We ran PET-OMat-S (machine-learned potential) on La2FePdO6 in R-3 (remark: not the ground state) and found that its elastic constant C11 is 194.0 GPa, its elastic constant C12 is 193.2 GPa, its elastic constant C13 is 98.46 GPa, its elastic constant C33 is 212.6 GPa and its elastic constant C44 is 51.90 GPa.
We ran HSE06 on a Cr_Fe center in Fe1 Rh4 Si2 in #166 (1 out of 4) (remark: doubtful: it includes the strain energy of another functional's geometry) and found that its substitution energy is 0.9 eV.
When a Pt_Te⁰ center (site 2 of 2) in Pt2 Se3 Te1 in #1 (36-atom cell, μi = μi(pure element)) is calculated with r2SCAN+D3(BJ), the defect formation energy is 1.1 eV.
When a neutral Ga vacancy (site 3 of 6) in InGa6As6Sb in Cm (42-atom cell) is calculated with HSE06, the calculated gap between filled and empty levels is 0.000 eV.
We ran mTASK on Ge8SSe2Te5 in Pm and found that its calculated widest gap near the Fermi level is 0.655 eV and its calculated gap between filled and empty levels is 0.655 eV.
When As2 Ca1 La1 Pd2 in #164 is calculated with PET-OMat-S (machine-learned potential), the elastic constant C44 is 26.60 GPa, the Poisson's ratio (Hill average) is 0.340, the longitudinal speed of sound in a polycrystal is 4.063 km/s, the transverse speed of sound in a polycrystal is 2.001 km/s and the elastic Debye temperature is 237.7 K.
When an Al1 Mo1(110) slab in #227 (film thickness 8.7 Å) is calculated with r²SCAN, the surface energy is 2.2 J/m2.
We ran r²SCAN on a V_Ga⁰ center (site 4 of 6) in Al2 Ga6 N7 P1 in #156 (48-atom cell, μi = μi(pure element)) (remark: doubtful: a reported test of magnetic order or of stability may not show what is said of it) and found that its defect formation energy is 4.8 eV.
When Ag2SnSTe2 in Cmc21 is calculated with r²SCAN, the onset of strong absorption (10 per μm) is 1.014 eV, the reflectance at 589 nm is 28.25 %, the refractive index at 589 nm is 2.777, the extinction coefficient at 589 nm is 1.102, the refractive index at 193 nm is 1.722 and the extinction coefficient at 193 nm is 1.893.
We ran r²SCAN on Mg substituting for Sr in infinite-layer SrCuO2 in P4/mmm (1 in 8) and found that its substitution energy is 2.0 eV.
We ran PBEsol on a (110) film of ScPd (about 9 Å thick, with Hf for the outermost Sc) and found that its density of states within about 0.2 eV of the Fermi level is 0.845 states/eV per atom.
When a neutral Cr-on-Cu antisite in CuCr2O4 in Fd-3m (28-atom cell, from the pure elements) is calculated with r2SCAN+rVV10, the defect formation energy is -2.3 eV.
When a V_Cu⁰ center (site 4 of 4) in Cu5 Ni1 Pt2 in #47 (supercell of 32 atoms) is calculated with HSE06, the density of states within about 0.4 eV of the Fermi level is 0.386 states/eV per atom.
We ran BLYP on a Ta_Ti center in LiNbO3-type MgTiO3 (1 out of 8) (remark: doubtful: it includes the strain energy of another functional's geometry) and found that its substitution energy is 1.4 eV.
We ran PBEsol on Sr4Te3 in R-3m (remark: without LO-TO splitting) and found that its top optical phonon is 149 cm-1.
When a Ba1 Co1 La2(11-20) slab in #164 (film thickness 10.1 Å) is calculated with r²SCAN, the mean distance to the nearest neighbour is 3.042 Å, the distance between the film's outermost nuclei is 9.434 Å and the shortest distance between two atoms is 2.550 Å.
We ran HSE06 on Cs3 Ga1 O6 Tl2 in #12 and found that its elastic Debye temperature is 228.6 K.
When Ca2 In4 N1 O7 in #1 (distant pair) is calculated with HSE06 (remark: doubtful: it includes the strain energy of another functional's geometry), the interaction energy of the pair (negative for attraction) is -0.029 eV.
When Ge1 La4 Mg3 in #123 is calculated with PBEsol, the energy of formation is -0.3 eV/atom.
When a Sb_Si center in Mg1 Pt1 Si1 in #62 (1 out of 16) is calculated with PBEsol, the density of states within about 0.4 eV of the Fermi level is 0.301 states/eV per atom.
We ran HSE06 on Ni1 Pd2 Sn4 in #1 and found that its calculated band gap is 0.0 eV.
When Au2 In1 Zn2 in #127 is calculated with r²SCAN, the lattice constant a is 7.888 Å and the lattice constant c is 2.884 Å.
We ran TPSS on Ge3S2Se in P21/m (remark: doubtful: it includes the strain energy of another functional's geometry) and found that its energy of formation is -0.3 eV/atom.
We ran optB88-vdW on a V_W⁰ center (site 2 of 2) in S3 Se5 Ta2 W2 in #156 (supercell of 48 atoms) and found that its density of states within about 0.4 eV of the Fermi level is 0.502 states/eV per atom.